compound; symmetry; system; functional; remark; result
amorphous SiO2 with a surface Si-CH3 density of 4.1 nm⁻²; -; "C atom (in a molecule with no bond to the surface; bonded to 3 H and C; one of 4 alike) of intact adsorbed SiH2(NEt2)2, surface concentration Γ = 0.69 nm⁻²"; r2SCAN ΔSCF on r2SCAN+rVV10 geometries; "not checked against measurements; one small patch, and a learned potential made the glass"; "core-level C 1s binding-energy shift (relative to C bonded to 3 H and C in gaseous SiH2(NEt2)2) -1.10 eV; initial-state part of the C 1s shift (relative to C bonded to 3 H and C in gaseous SiH2(NEt2)2) -0.43 eV; final-state (screening) part of the C 1s shift (relative to C bonded to 3 H and C in gaseous SiH2(NEt2)2) -0.67 eV"
Ru(0001), with a quarter layer of O in hcp hollows (2×2); -; C atom (bonded to 2 O and C) of intact adsorbed EtCOOH, coverage 0.99 per nm²; r2SCAN ΔSCF on r2SCAN+rVV10 geometries; not checked against measurements; "ΔBE (C 1s, adsorbate-free surface WF added) vs. C bonded to 2 O and C in EtCOOH gas -2.16 eV; initial-state part of the C 1s shift (relative to C bonded to 2 O and C in gaseous EtCOOH, after adding the adsorbate-free surface's work function) 1.60 eV; final-state (screening) part of the C 1s shift (relative to C bonded to 2 O and C in gaseous EtCOOH, after adding the adsorbate-free surface's work function) -3.76 eV"
hydroxylated monoclinic HfO2(-111) surface (2.3 terminal OH/nm², 2.3 bridging OH/nm²); -; "C atom (in C2H3O2; bonded to 2 O and C) of reacted acetic acid (split into C2H3O2 (on Hf) and H (on O)), surface concentration Γ = 0.76 nm⁻²"; HSE06 ΔSCF on r2SCAN+rVV10 geometries; "not checked against measurements; other products may be lower; less sure, as electrons probably drifted into a level that the hole pulls down"; ΔBE(C 1s) vs. C bonded to 2 O and C in AcOH(g) -1.21 eV
SiO2 on 4H-SiC(0001) and (000-1) (model 3); -; "C atom (bonded to 1 O at 1.48 Å and 3 Si at 1.89 to 1.91 Å; 3.2 Å from the defect's centre; 0.8 Å into the 4H-SiC from the interface at the C face (000-1) of 4H-SiC) at a C dangling bond (backed by three Si) with added F (charge 0; at the interface at the C face (000-1) of 4H-SiC) in a stack"; HSE06 ΔSCF; "atoms' shifts narrowly missed their lab check; one small model of the interface"; ΔBE (C 1s, same atom, with defect minus without) 0.03 eV
β-Si3N4(0001) surface with 6.0 NH2 and 6.0 NH groups per nm²; -; "C atom (in C5H15N2Si; bonded to 3 H and Si) of the adsorbed product of the step N-H* + SiMe2(NMe2)2 → N-SiMe(NMe2)2* + CH4, surface concentration Γ = 0.67 nm⁻²"; r2SCAN ΔSCF on r2SCAN+rVV10 geometries; "not checked against measurements; the product may have lower forms"; "C 1s BE shift referenced to C attached to 3 H and one Si in BDMADMS vapor -1.35 eV; initial-state contribution to the C 1s core-level shift relative to C bonded to 3 H and Si in gas-phase SiMe2(NMe2)2 -0.37 eV; final-state contribution to the C 1s binding-energy shift relative to C bonded to 3 H and Si in gas-phase SiMe2(NMe2)2 -0.98 eV"
pristine Mo(110); -; C atom (bonded to 3 H and S) of intact adsorbed MeSH, surface concentration Γ = 0.89 nm⁻²; PBEsol ΔSCF on r2SCAN+rVV10 geometries; "not checked against measurements; at best metastable, as a reacted form is lower"; core-level C 1s binding-energy shift (relative to C bonded to 3 H and S in gaseous MeSH, after adding the adsorbate-free surface's work function) -1.84 eV
pristine Cu(111); -; "C atom (bonded to 3 H and C; one of 3 alike) of intact adsorbed GaEt3, surface concentration Γ = 1.14 nm⁻²"; RPBE ΔSCF on r2SCAN+rVV10 geometries; not checked against measurements; C 1s binding energy shift relative to C bonded to 3 H and C in gas-phase triethylgallium, after adding the work function of the adsorbate-free surface -1.67 eV
bare NiAl(110); -; C atom (bonded to H, O and 2 C) of intact adsorbed iPrOH, coverage 1.08 per nm²; PBEsol ΔSCF on r2SCAN+rVV10 geometries; "not checked against measurements; the hole is probably overscreened in this small cell"; core-level C 1s binding-energy shift (relative to C bonded to H, O and 2 C in gaseous iPrOH, after adding the adsorbate-free surface's work function) -0.62 eV
fully Cl-covered Si(111) (one terminal Cl per top Si); -; "C atom (in CH3; bonded to 3 H, and to Si of the surface) of reacted InMe3 (split into C2H6ClIn (with Cl from the slab, with no bond to the surface) and CH3 (on Si)), surface concentration Γ = 0.87 nm⁻²"; PBEsol ΔSCF on r2SCAN+rVV10 geometries; "not checked against measurements; other products may be lower"; C 1s core-level shift (CLS) referenced to C with 3 H and one In as bonded neighbors in the free TMIn molecule -0.67 eV
Ir(111) surface with a 1/4 ML (2×2) oxygen overlayer in fcc hollow sites; -; C atom (bonded to 2 H, and to 3 Ir of the surface) of intact adsorbed CH2, surface concentration Γ = 0.98 nm⁻²; RPBE ΔSCF on r2SCAN+rVV10 geometries; "not checked against measurements; partly dissociated, with a bond stretched by over 18%; at best metastable, as a reacted form is lower"; E_B(C 1s) + Φ(adsorbate-free surface) − E_B(C 1s of C bonded to 4 H in gas-phase CH4) -1.07 eV
2H-MoS2; P63/mmc; C on S's site next to C on S's site, 2H polytype, at the measured lattice, charge -2, atom: C with 1 C at 1.66 Å and 3 Mo at 2.03 Å, part of the defect; HSE06 ΔSCF on r2SCAN geometries; such values missed their lab check; ΔE_B(C 1s) relative to C_S (q = -2) 0.68 eV
bare W(110); -; "C atom (in C6H17N3Si; bonded to 3 H and N; C-N 1.47 Å; one of 4 alike) of reacted SiH(NMe2)3 (split into C6H18N3Si (on W) and H (on W)), coverage 0.88 per nm²"; RPBE ΔSCF on r2SCAN+rVV10 geometries; "not checked against measurements; other products may be lower"; C 1s core-level shift relative to C bonded to 3 H and N in gas-phase SiH(NMe2)3, with the work function of the adsorbate-free surface added -0.75 eV
hydroxylated (-111) face of monoclinic-phase ZrO2 bearing 4.5 bridging OH groups per square nanometer; -; C atom (bonded to H and 2 C) of intact adsorbed hexafluoroacetylacetone (enol), surface concentration Γ = 0.75 nm⁻²; HSE06 ΔSCF on r2SCAN+rVV10 geometries; "not checked against measurements; at best metastable, as a reacted form is lower; a bond of the surface opens"; C 1s core-level shift relative to C bonded to H and 2 C in gas-phase Hhfac -2.10 eV
clean C54-TiSi2(001); -; C atom (bonded to 3 H and O) of intact adsorbed MeOH, surface concentration Γ = 0.64 nm⁻²; r2SCAN ΔSCF on r2SCAN+rVV10 geometries; "not checked against measurements; the thin slab distorts; the surface is metastable, as it has a lower form"; "core-level C 1s binding-energy shift (relative to C bonded to 3 H and O in gaseous MeOH, after adding the adsorbate-free surface's work function) -1.31 eV; initial-state part of the C 1s shift (relative to C bonded to 3 H and O in gaseous MeOH, after adding the adsorbate-free surface's work function) 1.18 eV; final-state (screening) part of the C 1s shift (relative to C bonded to 3 H and O in gaseous MeOH, after adding the adsorbate-free surface's work function) -2.49 eV"
Si0.5Ge0.5(100)-(2×1), with one H on each dimer atom; -; "C atom (in C5H3F6O2; bonded to 3 F and C; one of 2 alike) of reacted hexafluoroacetylacetone (enol) (turned into C5H3F6O2 (with H from the slab, on Si)), coverage 0.82 per nm²"; HSE06 ΔSCF on r2SCAN+rVV10 geometries; "not checked against measurements; one random arrangement of the alloy; other products may be lower"; C 1s core-electron binding energy shift (ΔCEBE) relative to isolated Hhfac (C attached to 3 F and C, bonds to non-H atoms of 1.34, 1.34, 1.34 and 1.52 Å) -2.11 eV
clean CoSi2(111) surface with Si–Co–Si trilayer termination; -; C atom (bonded to 3 H and O) of intact adsorbed MeOH, surface concentration Γ = 0.91 nm⁻²; r2SCAN ΔSCF on r2SCAN+rVV10 geometries; not checked against measurements; "core-level C 1s binding-energy shift (relative to C bonded to 3 H and O in gaseous MeOH, after adding the adsorbate-free surface's work function) -0.46 eV; initial-state part of the C 1s shift (relative to C bonded to 3 H and O in gaseous MeOH, after adding the adsorbate-free surface's work function) 2.22 eV; final-state (screening) part of the C 1s shift (relative to C bonded to 3 H and O in gaseous MeOH, after adding the adsorbate-free surface's work function) -2.68 eV"
pristine (0001) facet of α-phase Al2O3; -; "C atom (bonded to H, C and N; C-C 1.37 Å, C-N 1.37 Å) of intact adsorbed pyrrole, surface concentration Γ = 0.73 nm⁻²"; HSE06 ΔSCF on r2SCAN+rVV10 geometries; not checked against measurements; core-level C 1s binding-energy shift (relative to C bonded to H, N and C in gaseous pyrrole) -0.03 eV
clean, distorted cubic TaN(100) surface; -; "C atom (in CH3In; bonded to 3 H and In) of reacted InMe3 (split into CH3In (on Ta) and 2 × CH3 (on Ta)), surface concentration Γ = 0.65 nm⁻²"; PBEsol ΔSCF on r2SCAN+rVV10 geometries; "not checked against measurements; the thin slab distorts; the surface is metastable, as it has a lower form; the slab is probably too thin, so it may be 0.4 eV off; other products may be lower; the hole is probably overscreened in this small cell; a charge-transfer final state, so the main line may lie higher"; C 1s XPS chemical shift vs. gas-phase In(CH3)3 (C bonded to 3 H and In) after adding the surface's pre-adsorption work function -1.47 eV
4H-SiC; -; As–H complex (As_Si–H_i), 4H polytype, charge 0, on the Si site with 4 C at 1.88 to 1.89 Å, atom: C with 3 Si at 1.88 to 1.91 Å and 1 As at 1.93 Å, 1.9 Å from the defect; HSE06 ΔSCF on r2SCAN geometries; such values missed their lab check; "C 1s XPS chemical shift vs. the equivalent site in the defect-free crystal 0.53 eV; C 1s BE shift referenced to the mean over C sites in the pristine host 0.51 eV"
bare RuAl(110) surface; -; "C atom (in C2H6Al; bonded to 3 H and Al) of reacted AlMe2Cl (split into C2H6Al (on Ru) and Cl (on Al and Ru)), surface concentration Γ = 1.00 nm⁻²"; PBEsol ΔSCF on r2SCAN+rVV10 geometries; "not checked against measurements; other products may be lower"; C 1s CLS (reference: C bonded to 3 H and Al in AlMe2Cl gas, WF of the adsorbate-free surface added) -1.77 eV
bare amorphous InGaZnO4; -; "C atom (in C4H10Al; bonded to 3 H and C; C-C 1.54 Å) of reacted AlEt3 (split into C4H10Al (on O) and C2H5 (on Ga)), coverage 0.86 per nm²"; r2SCAN ΔSCF on r2SCAN+rVV10 geometries; "not checked against measurements; one small patch, and a learned potential made the glass; other products may be lower"; "C 1s core-level shift (CLS) referenced to the C atom with 3 H and one C as neighbors in an isolated triethylaluminum (TEA) molecule -0.10 eV; initial-state part of the C 1s shift (relative to C bonded to 3 H and C in gaseous AlEt3) 1.16 eV; final-state (screening) part of the C 1s shift (relative to C bonded to 3 H and C in gaseous AlEt3) -1.26 eV"
hydroxyl-covered anatase TiO2(001) with a terminal OH density of 4.7 × 10¹⁴ cm⁻²; -; "C atom (in C4H13N2OTi; bonded to 3 H and N; one of 4 alike) of the adsorbed product of the step O-Ti(NMe2)3* + H2O → O-Ti(NMe2)2(OH)* + HNMe2 (earlier: Ti(NMe2)4 binds at O-H and loses NMe2 as HNMe2), surface concentration Γ = 0.78 nm⁻²"; HSE06 ΔSCF on r2SCAN+rVV10 geometries; "not checked against measurements; the real surface's full reconstruction is left out; the product may have lower forms"; C 1s binding energy shift relative to C bonded to 3 H and N in gas-phase TDMAT -0.08 eV
clean NiSi(010) surface (indexed in Pnma with b as the shortest axis); -; C atom (bonded to H and 2 C, and to Si of the surface) of intact adsorbed MgCp2, surface concentration Γ = 0.89 nm⁻²; r2SCAN ΔSCF on r2SCAN+rVV10 geometries; "not checked against measurements; the thin slab distorts; the surface is metastable, as it has a lower form; partly dissociated, with a bond stretched by over 18%; at best metastable, as a reacted form is lower"; "core-level C 1s binding-energy shift (relative to C bonded to H, 2 C and Mg in gaseous MgCp2, after adding the adsorbate-free surface's work function) -0.88 eV; initial-state part of the C 1s shift (relative to C bonded to H, 2 C and Mg in gaseous MgCp2, after adding the adsorbate-free surface's work function) 1.48 eV; final-state (screening) part of the C 1s shift (relative to C bonded to H, 2 C and Mg in gaseous MgCp2, after adding the adsorbate-free surface's work function) -2.36 eV"
bare TiN(100) surface; -; C atom (bonded to O and 2 C) of intact adsorbed acetylacetone (enol), surface concentration Γ = 0.86 nm⁻²; RPBE ΔSCF on r2SCAN+rVV10 geometries; not checked against measurements; core-level C 1s binding-energy shift (relative to C bonded to O and 2 C in gaseous Hacac, 1.25, 1.43 and 1.50 Å from its heavy neighbours, after adding the adsorbate-free surface's work function) -4.12 eV